Mg2Mn3AlSe8 in R-3m by PBE -> average DOS within approximately ±0.4 eV of the Fermi level 0.337 states/eV per atom, spin polarization near the Fermi level 80.62 %, maximum site-projected spin moment 3.793 μ_B
Au3Cu3Sn5Bi in #156 by LDA -> average DOS within approximately ±0.4 eV of the Fermi level 0.366 states/eV per atom
Hf4CN3 in #12, ordered, space group C2/m, 38% unlike pairs by AM05 -> average DOS within approximately ±0.4 eV of the Fermi level 0.252 states/eV per atom
ZrTa5C6 in #164 by PBE -> average DOS within approximately ±0.4 eV of the Fermi level 0.301 states/eV per atom
HfCo5NiGe6 in #35, P = 5 GPa by PBEsol -> average DOS within approximately ±0.4 eV of the Fermi level 0.689 states/eV per atom, spin polarization near the Fermi level 1.63 %, maximum site-projected spin moment 0.142 μ_B
pyrite-type palladium diselenide by PBE -> average DOS within approximately ±0.4 eV of the Fermi level 0.564 states/eV per atom
TaNb2W3C5 in Cm, -1% biaxial strain in the (010) plane by PBE -> average DOS within approximately ±0.4 eV of the Fermi level 0.388 states/eV per atom
Hf5NbC6 in #12 by TPSS -> average DOS within approximately ±0.4 eV of the Fermi level 0.183 states/eV per atom
CrTiCN in Cm by revPBE -> average DOS within approximately ±0.4 eV of the Fermi level 0.287 states/eV per atom, maximum site-projected spin moment 1.909 μ_B
HfTa2TiO8 in Cmm2 by PBEsol -> average DOS within approximately ±0.4 eV of the Fermi level 0.443 states/eV per atom, spin polarization near the Fermi level 43.07 %, maximum site-projected spin moment 0.812 μ_B
In4Al2N3Sb3 in #8 by PBE -> average DOS within approximately ±0.4 eV of the Fermi level 0.219 states/eV per atom
NbMo3N4 in #12, +1% (010) biaxial strain, out-of-plane dimension fixed by PBE -> average DOS within approximately ±0.4 eV of the Fermi level 0.460 states/eV per atom, strain energy 5.295 meV per atom, average in-plane normal stress (+ tensile, − compressive) 8.060 GPa